Computed values

r2SCAN predicts that NiCuAl2 [P4/mmm] has an electronic DOS in a window of about ±0.4 eV centered on the Fermi energy of 0.221 states/eV per atom.

PBEsol predicts that tetragonal Cr2CuS4 [No. 141] has an electronic DOS in a window of about ±0.4 eV centered on the Fermi energy of 0.404 states/eV per atom, a spin polarization ratio near the Fermi energy of 79.40 % and a largest local magnetic moment (spin contribution) of 2.411 Bohr magnetons.

PW91 gives trigonal Cd3Se2Te [No. 156] a theoretical gap between the highest occupied and lowest unoccupied levels of 0.139 eV.

PBE predicts that the (11-20) surface of hexagonal LiO [P63/mmc] (6.3 Å film) has an electron affinity of 2.09 eV.